Simulation summary

Si nitride Si-N scission by HF (Si(NH2)3-NH2 cluster, aqueous phase) (associative pathway, 3 additional explicit waters, etchant concentration 1 mol/L) was studied in ωB97M-V/SMD//B3LYP-D4 (remark: this method missed its lab check; ωB97M-V's Si-N barriers are far below those from measured etch rates), where its gas-phase electronic contribution to ΔG‡ at 25 °C equals 19.5 kJ/mol, its continuum solvation correction ΔΔG_solv to the free-energy barrier at 25 °C equals 13.9 kJ/mol, its ΔZPE term of the free-energy barrier ΔG‡ at 25 °C equals -12.3 kJ/mol, its thermal enthalpy contribution to ΔG‡ at 25 °C equals 3.6 kJ/mol and its contribution of the entropy of activation to ΔG‡ at 25 °C (−TΔS‡) equals -8.2 kJ/mol.
Within r2SCAN meta-GGA, Be interstitial migration in corundum (Al2O3) (path: the lowest for long-range travel, charge +2) (remark: a rival form or path lies close; not checked against measurements) is found to have a migration barrier at a hydrostatic volumetric strain of -1.5% of 1.794 eV, a migration barrier at a hydrostatic volumetric strain of +1.5% of 1.591 eV, a migration barrier E_m (ε_biaxial = -2%, (001) plane) of 2.231 eV, a migration barrier E_m (ε_biaxial = +2%, (001) plane) of 1.135 eV, a lowest migration barrier over all orientations with uniaxial stress along [100] giving -1% strain of 1.735 eV and a lowest migration barrier over all orientations with uniaxial stress along [100] giving +1% strain of 1.566 eV.